First-principles data

| Formula | Symmetry | System | Method | Remark | Result |
|---|---|---|---|---|---|
| gaseous Ta(NH2) | - | name: amidotantalum | ωB97X-D3(BJ) | - | harmonic wavenumber of normal mode 1 of 6 in order of increasing frequency 551 cm^-1; harmonic wavenumber of normal mode 2 of 6 in order of increasing frequency 581 cm^-1; harmonic wavenumber of normal mode 3 of 6 in order of increasing frequency 694 cm^-1; harmonic wavenumber of normal mode 4 of 6 in order of increasing frequency 1565 cm^-1; harmonic wavenumber of normal mode 5 of 6 in order of increasing frequency 3517 cm^-1; harmonic wavenumber of normal mode 6 of 6 in order of increasing frequency 3605 cm^-1 |
| otherwise H-passivated (110) surface of Si | - | band of the Si-H stretch of SiH bonded to three Si (2 modes per cell) at the reacting site before the step BH3(g) → BH2* + H* (at two bonded surface atoms (bare Si and bare Si)), simulation cell of 1.3 nm² | rev-vdW-DF2 | - | mean harmonic wavenumber weighted by IR intensity 2058 cm^-1 |
| 4H-SiC | - | (C(Si) + Si(C)) complex, 4H polytype, charge 0, Cs symmetry, local vibrational mode: the 2nd highest of 4, mostly of atoms other than the defect's C and Si, in a phonon gap | HSE06 at r2SCAN's lattice | its lab check passed, but had no case like this | harmonic wavenumber ν̃ 735 cm^-1 |
| (101)-oriented alpha-cristobalite SiO2 with 4.9 Q3 Si-OH surface sites per nm² | - | band of the symmetric C-H stretch of CH3 bonded to C (one mode per cell) at the reacting site after the step O-H* + Si(nPr)(OMe)3 → O-Si(nPr)(OMe)2* + MeOH, simulation cell of 1.6 nm² | DFT-PBEsol | such values missed their lab check in r2SCAN+rVV10; the product may have lower forms | band position (harmonic approximation) 2938 cm^-1 |
| diamond-cubic Ge | Fd-3m, no. 227 | (P(Ge) + H(i)) complex, at the measured lattice, charge 0, C3v symmetry, local vibrational mode: the 3rd highest of 4, 2-fold degenerate | hybrid DFT (HSE06) | the structure may be metastable in r2SCAN | harmonic wavenumber for a supercell of 64 lattice sites with single-k-point sampling 342 cm^-1 |
| gaseous TiBr2 | - | name: titanium dibromide | ωB97X-D3(BJ) | - | harmonic wavenumber of normal mode 1 of 4 in order of increasing frequency 27 cm^-1; harmonic wavenumber of normal mode 2 of 4 in order of increasing frequency 29 cm^-1; harmonic wavenumber of normal mode 3 of 4 in order of increasing frequency 206 cm^-1; harmonic wavenumber of normal mode 4 of 4 in order of increasing frequency 403 cm^-1 |
| 2H-WS2 | P63/mmc, no. 194 | (V(S) + H(i)) complex, 2H polytype, at the measured lattice, charge +1, C3v symmetry, local vibrational mode: the highest of 2 | hybrid DFT (HSE06) | - | harmonic wavenumber ν̃ 1113 cm^-1 |
| bare AlN(10-10) | - | band of the symmetric C-H stretch of CH3 bonded to N (2 modes per cell) at the reacting site after the step SiMe3(NMe2) → SiMe3* + NMe2*, simulation cell of 0.9 nm² | DFT-PBEsol | the product may have lower forms | mean harmonic wavenumber weighted by IR intensity 2813 cm^-1 |
| β-Si3N4(0001) with 6.0 NH2/nm² and 6.0 NH/nm² | - | band of the scissor of NH2 bonded to Si (one mode per cell) at the reacting site before the step N-MoCl4* + NH3 → N-MoCl3(NH2)* + HCl (earlier: MoCl5 binds at N-H and loses Cl as HCl; one surface proton had also moved), simulation cell of 1.5 nm² | r2SCAN+rVV10 | such values missed their lab check in r2SCAN+rVV10 | band position (harmonic approximation) 1541 cm^-1; harmonic frequency with H replaced by D 1147 cm^-1 |
| gaseous TaCl3⁻ | - | quartet, anion of: tantalum trichloride | ωB97X-D3(BJ) | a ground state's spin is unsure | harmonic wavenumber of normal mode 1 of 6 in order of increasing frequency 45 cm^-1; harmonic wavenumber of normal mode 2 of 6 in order of increasing frequency 70 cm^-1; harmonic wavenumber of normal mode 3 of 6 in order of increasing frequency 72 cm^-1; harmonic wavenumber of normal mode 4 of 6 in order of increasing frequency 318 cm^-1; harmonic wavenumber of normal mode 5 of 6 in order of increasing frequency 330 cm^-1; harmonic wavenumber of normal mode 6 of 6 in order of increasing frequency 330 cm^-1 |
| fluorinated monoclinic HfO2(-111), with 18.3 F per nm² | - | band of the Hf-F stretch of F bonded to three Hf (mixed with the skeletal bend at Hf bonded to five F and four O; skeletal bend at Hf bonded to four F and three O; 5 modes per cell), simulation cell of 1.3 nm² | r2SCAN+rVV10 | such values missed their lab check in r2SCAN+rVV10; less sure, as it couples to atoms that were held | mean harmonic wavenumber weighted by IR intensity 382 cm^-1 |
| gaseous SiCl2Br | - | name: bromodichlorosilyl radical | ωB97X-D3(BJ) | - | harmonic wavenumber of normal mode 1 of 6 in order of increasing frequency 136 cm^-1; harmonic wavenumber of normal mode 2 of 6 in order of increasing frequency 149 cm^-1; harmonic wavenumber of normal mode 3 of 6 in order of increasing frequency 221 cm^-1; harmonic wavenumber of normal mode 4 of 6 in order of increasing frequency 419 cm^-1; harmonic wavenumber of normal mode 5 of 6 in order of increasing frequency 556 cm^-1; harmonic wavenumber of normal mode 6 of 6 in order of increasing frequency 598 cm^-1 |
| amorphous Al2O3 with 7.2 OH per nm² | - | band of the antisymmetric Si-C stretch of CH3 bonded to Si (mixed with the rock of CH3 bonded to Si; 2 modes per cell) at the reacting site after the step O-H* + SiMe3(NMe2) → O-SiMe3* + HNMe2, 1.1 nm² cell | rev-vdW-DF2 | such values missed their lab check in r2SCAN+rVV10; one small patch, and a learned potential made the glass; the product may have lower forms | mean harmonic wavenumber weighted by IR intensity 662 cm^-1 |